Calculated properties

BeCdGe2As4 (I-4) / r2SCAN shifted to the HSE06 gap / calculated absorption threshold measured from the band-gap energy: 0.21 eV / direct absorption edge (α = 10 μm⁻¹): 1.92 eV / absorption coefficient at 589 nm from direct transitions: 21 per μm / ideal solar conversion efficiency of a 0.5 micron thick PV cell without phonon-assisted absorption: 26.3 %
Ag3Au12Sb (P4/mmm) / r2SCAN / principal component of the electric field gradient at the antimony site: 8.78 ×10²¹ V/m² / antimony electric field gradient (EFG) asymmetry parameter: 0.00 / Sb NQCC (absolute value): 115 MHz / max. NQR freq. (Sb): 34.6 MHz
barium chlorapatite (Ba5(PO4)3Cl) / r2SCAN / electron effective mass for density of states calculations: 0.84 m_0 / 300 K effective density of conduction-band states N_C: 1.9e+19 per cm³ / ΔE to next CB: 0.18 eV / hole effective mass: 11 m_0 / density-of-states mass m_d* for holes: 12 m_0 / effective valence band density of states (300 K): 9.9e+20 per cm³
Ca2IrSi2 (C2/m) / r2SCAN / reflectance (λ = 450 nm): 44 % / reflectance (λ = 550 nm): 43 % / reflectance (λ = 633 nm): 43 % / reflectance (λ = 650 nm): 43 %
Sr2Pd4AgSb3 (P-4m2) / r2SCAN / calculated E_g: 0.00 eV
Ca2ScPt2 (C2/c) / r2SCAN / K_0: 65 GPa
Lu2GeO5 (Pnma) / r2SCAN / E_f: -3.14 eV/atom
Mg8PtGa2 (C2/m) / r2SCAN / density of electronic states at ε_F: 0.27 per eV per atom
SrRuO4Cl (P-1) / r2SCAN / magnetic polarization J: 0.088 T
RbKI2 (R-3m) / r2SCAN+rVV10 shifted to the HSE06 gap / direct absorption edge (α = 1 μm⁻¹): 4.98 eV / calculated absorption threshold measured from the band-gap energy: 0.01 eV / direct absorption edge (α = 10 μm⁻¹): 5.81 eV / absorption coefficient at 589 nm from direct transitions: 0.00 per μm / ideal solar conversion efficiency of a 0.5 micron thick PV cell without phonon-assisted absorption: 0.0 %
BaLa2O4 (C2/c) / HSE06 / calculated E_g: 4.75 eV
Tl(HF)2(AsF6) (C2/m) / r2SCAN / As 4p orbital occupancy per atom: 0.9 / arsenic 4p band centre (filled states only, valence band top at zero): -5.61 eV / H 1s orbital occupancy per atom: 0.3 / hydrogen 1s band centre (filled states only, valence band top at zero): -6.08 eV / F 2p orbital occupancy per atom: 5.5 / fluorine 2p band centre (filled states only, valence band top at zero): -2.89 eV